Computed values

r2SCAN+rVV10 run on unmodified (10-10) surface of B4-type (wurtzite) ZnO, top Zn atom (originally bonded to 3 O) carrying 1 Me2amd (the surface has 1 H on its O atoms; Me2amd = N,N'-dimethylacetamidinate), in-plane supercell area: 1.34 nm2 finished: Bader net atomic charge (NAC) of Zn = 1.28 e, total ligand charge by Bader partitioning = -0.53 e, distance the Zn atom is displaced outwards = 0.38 Å, shortest surface bond of the Zn atom = 1.93 Å, no. of Zn-surface bonds left = 3